First-principles data

- F occupying the oxygen site in underdense a-InGaZnO₄ (ρ = 5.53 g cm⁻³), where the host O had bonds of 1.85 Å to Ga and 1.87 and 1.97 Å to Zn, Fermi level at the bottom of the conduction band, with respect to 1/2 F₂ and 1/2 O₂: r2SCAN meta-GGA (remark: a learned potential made the glass; not checked against measurements; one site in one model; in a larger cell the conduction band may take its electrons; includes a lasting rearrangement of the glass) E_f (q = -1) 0.45 eV
- AlH(iPr-amd) adsorbed on Al/Co-terminated CoAl(110), iPr-amd: N,N'-diisopropylacetamidinate: rev-vdW-DF2 (remark: this method missed its lab check) energy of formation from Al(s), CH₄(g), NH₃(g) and H₂(g) 2.96 eV
- MoO(CH3)Cl3 adsorbed on Mo(321): rev-vdW-DF2 (remark: this method missed its lab check; some starts fell apart, so it may be short-lived) E_f [Mo(s)/CH₄(g)/HCl(g)/H₂O(g)/H₂(g) references] -6.15 eV
- Mo(CO)₂(ads) on Si-terminated MoSi₂(112), tetragonal phase: r2SCAN+rVV10//rev-vdW-DF2 (remark: the same calculation in rev-vdW-DF2 missed its lab check) energy of formation from Mo(s), CH₄(g), H₂O(g) and H₂(g) 2.68 eV
- an O vacancy near the interface of amorphous HfO2 on amorphous InGaZn4O7, 2.7 Å into the amorphous InGaZn4O7 from interface 1, at a site bonded to 1 Ga + 3 Zn, Fermi level at the VBM of amorphous InGaZn4O7, against O2 molecules: HSE06 hybrid DFT (remark: one site in one model; includes a wider rearrangement of the stack; not converged with the cell's size; a lower structure may be missing; not checked against measurements) E_f (q = +2) -1.89 eV
- BN(C(CH₃)(NCH(CH₃)₂))(CH(CH₃)₂) adsorbate on the (0001) face of cobalt: optB88-vdW//rev-vdW-DF2 (remark: the same calculation in rev-vdW-DF2 missed its lab check) formation energy with BH₃(g), NH₃(g), CH₄(g) and H₂(g) as reference species 3.56 eV
- interstitial F in amorphous In-Ga-Zn-O with an In:Ga:Zn atomic ratio of 5:1:3, site of a threefold-coordinated fluoride anion at charge -1, F–In distances of 2.23, 2.27 and 2.32 Å, Fermi energy at the conduction band edge, with respect to ½F₂: HISS (remark: a learned potential made the glass; not checked against measurements; one site in one model) E_f (q = -1) -3.03 eV
- peroxide O-O bond arising from self-trapping of holes (net charge +2) in amorphous In-Ga-Zn-O with [In]:[Ga]:[Zn] = 10:1:1, on atoms up to a few Å from a valence-band-edge O atom initially bound to Zn at 1.91 Å and to In at 2.09 and 2.11 Å, Fermi energy at the conduction band edge, with respect to the perfect film: HSE06 hybrid DFT (remark: a learned potential made the glass; not checked against measurements, and a related check on crystals missed; one site in one model) E_f (q = +2) 2.24 eV